Simulation summary

DFT (PBE) predicts that the Bi_{Se} defect (next to 1 Mo and 2 W) in TaW2MoSe8 in Pmm2 (1 in 16) (remark: doubtful) has an electronic density of states near the Fermi level (within about 0.4 eV) of 0.395 states/eV per atom.
DFT (PBEsol) gives Nb4WCN4 in P3m1 an electronic density of states near the Fermi level (within about 0.4 eV) of 0.218 states/eV per atom.
optB86b-vdW predicts that NbCrN2 in P3m1 has an electronic density of states near the Fermi level (within about 0.4 eV) of 0.603 states/eV per atom, an electron spin polarization in an energy window around E_F of 0.49 % and a maximum spin magnetic moment on a single atom of 1.733 μ_B.
DFT (PBEsol) gives Ir3RuSe8 in R-3 (remark: doubtful) an electronic density of states near the Fermi level (within about 0.4 eV) of 0.618 states/eV per atom.
DFT (PBEsol) gives Ag3Cu2In in P-6m2 an electronic density of states near the Fermi level (within about 0.4 eV) of 0.294 states/eV per atom.
DFT (PBE) gives Au substituting for Co (next to 2 Co, 2 Pt and 6 Si) in Co2PtPdSi4 in Pm (1 in 8) an electronic density of states near the Fermi level (within about 0.4 eV) of 0.270 states/eV per atom.
DFT (PBEsol) gives W substituting for Ta in TaNbRu2 in P4/mmm (1 in 8) an electronic density of states near the Fermi level (within about 0.4 eV) of 0.858 states/eV per atom.
DFT (PBEsol) predicts that the Zn_{Al} defect (4-fold site) in LaAuAl3 in I4mm (1 in 15) has an electronic density of states near the Fermi level (within about 0.4 eV) of 0.334 states/eV per atom.